At the HSE06+D3 level, C$_{5}$H$_{3}$I$_{2}$N (Fmm2) (at 2 GPa) shows a largest I–ligand distance in the first coordination shell of 2.090 angstrom and a relative volume change of -14.79 %.

At the DFT-r2SCAN level, C$_{2}$Si$_{3}$ (Imma) shows a density ρ of 2.929 g cm⁻³, a mean distance to the closest neighbouring atom of 1.891 angstrom, a unit-cell edge length a of 3.169 angstrom, a unit-cell parameter b of 3.216 angstrom, a c of 24.10 angstrom and an average of the 4 shortest interatomic distances from the C site of 1.888 angstrom.

At the HSE06+D3 level, LiAg$_{2}$PCl$_{6}$ (R3) (-3% biaxial strain in the (0001) plane) shows an average volume per atom of 32.4 A^3/atom.

According to r2SCAN+D3(BJ), C$_{6}$Al$_{2}$Cl$_{10}$N$_{2}$S$_{4}$ (P-1) (at 6 GPa) (remark: doubtful: the cell isn't fully relaxed) has a reciprocal of the direction-averaged inverse hole effective mass of 3.784 m₀.

According to DFT-r2SCAN, NiAgCu$_{2}$ intermetallic (P2/m) (+1% biaxial strain in the (100) plane) has a unit-cell edge length a of 4.445 angstrom, a unit-cell parameter b of 2.694 angstrom, a c of 4.538 angstrom, a density ρ of 9.487 g cm⁻³, a mean distance to the closest neighbouring atom of 2.599 angstrom and a shortest Ni–neighbor distance in the first coordination shell of 2.599 angstrom.

At the DFT-r2SCAN level, Nb4W2Si3Ge (Amm2) shows a unit-cell edge length a of 3.542 angstrom, a unit-cell parameter b of 9.355 angstrom, a c of 9.352 angstrom, a density ρ of 9.603 g cm⁻³ and a mean distance to the closest neighbouring atom of 2.522 angstrom.

According to DFT (LDA), Ti7C2N5 (C2/m) (at 12 GPa) has a density of states within about 0.4 eV of the Fermi energy of 0.339 states/eV per atom.

According to DFT-PBEsol, RaSrCaFeSe$_{6}$ (F-43m) has a net magnetization of 0.26 μB/atom.

According to SCAN, ordered Ga$_{0.2}$Al$_{0.8}$Sb (I-4m2) has an average volume per atom of 29.3 A^3/atom.

According to DFT-PBEsol, Ru2RhCo4Ni (P4/mmm) has a bulk modulus B$_{0}$ of 256 GPa.

At the DFT-r2SCAN level, Ba9Ge4O (I4/m) (+1.5% uniaxial strain along [001], other dimensions held) shows a theoretical minimum direct band gap of 0.411 eV.

At the DFT (LDA) level, WOBr4 (I4) (-0.75% biaxial strain in the (001) plane) (remark: doubtful) shows a reciprocal of the direction-averaged inverse hole effective mass of 0.405 m₀, an energy difference ΔE with respect to the unstrained lattice of 0.457 meV/atom and an average in-plane normal stress (+ tensile, − compressive) of -0.363 GPa.

According to DFT-r2SCAN, MoWCoNi$_{2}$Si$_{4}$ (C2) (C2 order with 0% unlike pairs) has a theoretical VBM–CBM gap of 0.00 eV.

At the DFT-PBEsol level, mercury(II) selenide (P3$_{2}$21) (+0.8% uniaxial strain along [1-100]) shows an energy difference ΔE with respect to the unstrained lattice of 0.143 meV/atom and a uniaxial stress (+ tensile, − compressive) of 0.238 GPa.

At the EDIP (force field) level, 27H-carborundum (P3m1) (-0.5% uniaxial strain along [11-20]) shows an energy difference ΔE with respect to the unstrained lattice of 0.315 meV/atom and a uniaxial stress (+ tensile, − compressive) of -1.952 GPa.

At the DFT-r2SCAN level, UAsTe (P4/nmm) (+3% biaxial strain in the (001) plane) (remark: doubtful) shows a lowest Γ-point phonon frequency excluding acoustic modes (imaginary reported as negative) of 46.95 1/cm.

At the DFT-r2SCAN level, K$_{2}$I$_{3}$BrF$_{2}$ (I4mm) shows a c$_{44}$ of -4.05 GPa.

At the DFT (LDA) level, SrAg$_{2}$Sn$_{2}$ intermetallic (Pmmn) (remark: doubtful) shows a density of states within about 0.2 eV of the Fermi energy of 0.470 states/eV per atom.

According to DFT (LDA), Ta$_{3}$W intermetallic (Immm) (+5.4% shear strain between [100] and [010]) has a density of states within about 0.2 eV of the Fermi energy of 0.889 states/eV per atom, an average electron speed at the Fermi level of 5.228 10⁵ m/s, an energy difference ΔE with respect to the unstrained lattice of 8.527 meV/atom and a σ$_{shear}$ of 3.267 GPa.

According to HSE06+D3, WMo2Se6 (P-6m2) (+3% biaxial strain in the (0001) plane, other dimensions held) has a CBM effective mass of 0.56 m₀.

At the r2SCAN+rVV10 level, C$_{4}$H$_{7}$N$_{3}$S$_{2}$ (P2$_{1}$/c) (remark: doubtful: the cells may differ in a second way, such as a distortion that only some of them made, so their differences needn't come from the stated change) shows an average volume per atom of 10.6 A^3/atom.

At the TM level, trigonal W2V2STe7 (P3m1) (under biaxial strain of +1% in the (0001) plane) shows a density of states within about 0.4 eV of the Fermi energy of 0.300 states/eV per atom, a spin polarisation in the vicinity of the Fermi level of -8.96 % and a maximum spin magnetic moment on a single atom of 0.974 μ_B.

At the DFT-HSE06 level, MnN2Se2 (P-3m1) (+3% biaxial strain in the (0001) plane) shows a net magnetization of 0.60 μB/atom.

According to DFT-r2SCAN, InGa$_{2}$BSb$_{4}$ (R3m) (at 4 GPa) has an average volume per atom of 26.0 A^3/atom.

At the GW (G₀W₀@HSE06) level, LiLa$_{2}$AuO$_{2}$Se$_{2}$ (P-4m2) shows a theoretical VBM–CBM gap of 2.57 eV.

At the DFT-PBEsol level, the chromium molybdenum carbide CrMo$_{2}$C$_{2}$ (R-3m) shows a lowest Γ-point phonon frequency excluding acoustic modes (imaginary reported as negative) of 110.9 1/cm.

According to DFT-r2SCAN, ZrMoSi2C4 (P3m1) (P3m1 order with 10% unlike pairs) has a density ρ of 4.878 g cm⁻³, a mean distance to the closest neighbouring atom of 1.944 angstrom, a unit-cell edge length a of 3.232 angstrom and a c of 21.93 angstrom.

According to SOGGA11, beta-MoSi2 (P6222) (+3% uniaxial strain along [0001], other dimensions held) (remark: doubtful: the gap is so narrow that the bands may be crossed or inverted) has a theoretical VBM–CBM gap of 0.14 eV.

At the PET-OMat-S (machine-learned potential) level, FeSnPb (Ima2) shows a lowest Γ-point phonon frequency excluding acoustic modes (imaginary reported as negative) of 72.75 1/cm.

At the r2SCAN0 level, BaTa$_{2}$Se$_{2}$S$_{4}$ (Cm) (at 2 GPa) shows a theoretical VBM–CBM gap of 2.52 eV.

According to MACE-MPA-0 (machine-learned potential), the palladium antimonide Pd$_{3}$Sb$_{2}$ (Ibam) has a lowest Γ-point phonon frequency excluding acoustic modes (imaginary reported as negative) of 58.07 1/cm.

According to DFT-HSE06, Pd$_{5}$Cd intermetallic (C2/m) has a theoretical VBM–CBM gap of 0.00 eV.